Q: What does HSE06 give for the (010) surface of Sr2GeO4 (space group Fddd) (5.2 Å film)?
A: The average nearest-neighbour interatomic distance is 1.971 angstrom, the extent of the slab's atomic coordinates along the surface normal is 4.387 angstrom and the minimum interatomic distance is 1.744 angstrom.

Task: estimate the r2SCAN result for the (001) surface of La4YSe5 (space group I4/m) (6.0 Å film).
Answer: average nearest-neighbour interatomic distance 2.969 angstrom, extent of the slab's atomic coordinates along the surface normal 3.497 angstrom and minimum interatomic distance 2.860 angstrom

Task: estimate the r2SCAN result for the (100) surface of YMoO3 (space group Pnma) (5.9 Å film) (remark: not the ground state; doubtful: the cell's symmetry or starting geometry may have kept it from a lower structure).
Answer: average nearest-neighbour interatomic distance 1.988 angstrom, extent of the slab's atomic coordinates along the surface normal 4.541 angstrom and minimum interatomic distance 1.833 angstrom

Task: estimate the r2SCAN result for the (11-20) surface of CuS2 (space group R-3m) (12.7 Å film).
Answer: average nearest-neighbour interatomic distance 2.141 angstrom, extent of the slab's atomic coordinates along the surface normal 10.99 angstrom and minimum interatomic distance 2.019 angstrom

Q: What does r2SCAN give for the (11-20) surface of Cu6Al (space group R-3m) (3.9 Å film)?
A: The average nearest-neighbour interatomic distance is 2.434 angstrom, the extent of the slab's atomic coordinates along the surface normal is 3.038 angstrom and the minimum interatomic distance is 2.346 angstrom.

Q: What does PBEsol give for a film with its surfaces parallel to the (11-20) planes of SrIn2SnO6 (about 11 Å thick (on the ordered crystal's own axes), with Se for the outermost O)?
A: The average nearest-neighbour interatomic distance is 2.167 angstrom, the thickness t measured between outermost atomic centres is 12.10 angstrom and the distance from a substituent to the closest unsubstituted atom of the slab is 2.533 angstrom.

Q: What does r2SCAN+D3(BJ) give for a two-dimensional crystal of YGaI (space group P-3m1) (1 layer)?
A: The average nearest-neighbour interatomic distance is 2.850 angstrom, the thickness t measured between outermost atomic centres is 8.033 angstrom and the lattice parameter along the a axis is 4.159 angstrom.

Task: estimate the PBEsol result for a film with its surfaces parallel to the (001) planes of PtCu2 (about 11 Å thick, with Ag for the outermost Cu).
Answer: average nearest-neighbour interatomic distance 2.580 angstrom, thickness t measured between outermost atomic centres 9.856 angstrom and distance from a substituent to the closest unsubstituted atom of the slab 2.636 angstrom

Task: estimate the HSE06 result for the (11-20) surface of K4ZnSb2 (space group R-3m) (8.9 Å film).
Answer: average nearest-neighbour interatomic distance 3.044 angstrom, extent of the slab's atomic coordinates along the surface normal 6.153 angstrom and minimum interatomic distance 2.488 angstrom

Q: What does r2SCAN give for the (110) surface of RhPdZnGa (space group F-43m) (12.7 Å film)?
A: The average nearest-neighbour interatomic distance is 2.560 angstrom, the extent of the slab's atomic coordinates along the surface normal is 10.98 angstrom and the minimum interatomic distance is 2.490 angstrom.

Task: estimate the HSE06 result for the (010) surface of Ga2PAs (space group P21/m) (5.9 Å film).
Answer: average nearest-neighbour interatomic distance 2.343 angstrom, extent of the slab's atomic coordinates along the surface normal 4.438 angstrom and minimum interatomic distance 2.285 angstrom

Q: What does PBEsol give for the (100) surface of ErMn2Ge2 (space group I4/mmm) (3.9 Å film)?
A: The average nearest-neighbour interatomic distance is 2.496 angstrom, the extent of the slab's atomic coordinates along the surface normal is 2.614 angstrom and the minimum interatomic distance is 2.385 angstrom.

Q: What does PBEsol give for the (100) surface of ErMn2Si2 (space group I4/mmm) (7.7 Å film)?
A: The average nearest-neighbour interatomic distance is 2.442 angstrom, the extent of the slab's atomic coordinates along the surface normal is 5.893 angstrom and the minimum interatomic distance is 2.297 angstrom.

Q: What does PBEsol give for the (110) surface of zircon-type YbVO4 (4.9 Å film)?
A: The average nearest-neighbour interatomic distance is 1.787 angstrom, the extent of the slab's atomic coordinates along the surface normal is 4.504 angstrom and the minimum interatomic distance is 1.684 angstrom.

Q: What does r2SCAN give for the (11-20) surface of Ir7Rh2 (space group P-31m) (4.7 Å film)?
A: The average nearest-neighbour interatomic distance is 2.565 angstrom, the extent of the slab's atomic coordinates along the surface normal is 3.364 angstrom and the minimum interatomic distance is 2.540 angstrom.

Task: estimate the r2SCAN result for the (110) surface of ZrCu2Zn (space group Fm-3m) (10.8 Å film).
Answer: average nearest-neighbour interatomic distance 2.607 angstrom, extent of the slab's atomic coordinates along the surface normal 8.913 angstrom and minimum interatomic distance 2.550 angstrom